Computed values

[r²SCAN+rVV10] NiZrTiS₄ (space group No. 8): magnetization M = 0.00 Bohr magnetons per atom
[r²SCAN+U] K₃Ni₂PdF₉ (space group No. 123): magnetization M = 0.00 Bohr magnetons per atom
[r²SCAN+D4] LiAg2SO4 (space group I4/mmm): magnetization M = 0.00 Bohr magnetons per atom
[r2SCAN meta-GGA] MnRhTe (space group No. 216): magnetization M = 1.37 Bohr magnetons per atom
[r2SCAN meta-GGA] alpha-Ta₃Ge: magnetization M = 0.00 Bohr magnetons per atom
[r²SCAN+U] Sr3LaCrTc3O12 (space group P1): magnetization M = 0.00 Bohr magnetons per atom
[r²SCAN+U] CoFeAlO4 (space group Imma): magnetization M = 1.14 Bohr magnetons per atom [experimental value: CoFeAlO4 (spinel, Fd-3m): saturation moment per atom = 0.133 μB (0 K)]
[r²SCAN+D4] NbI₃Br₂ (space group No. 12): magnetization M = 0.00 Bohr magnetons per atom
[DFT (PBEsol)] PbCoF₆ (space group No. 148): magnetization M = 0.12 Bohr magnetons per atom
[r2SCAN meta-GGA] LaMgAg₂ (space group No. 225): magnetization M = 0.00 Bohr magnetons per atom
[DFT (PBE)] Li₂ZnB₂ (space group No. 187): magnetization M = 0.00 Bohr magnetons per atom
[DFT (PBE)] LiZr₅Sb₃ (space group No. 193): magnetization M = 0.00 Bohr magnetons per atom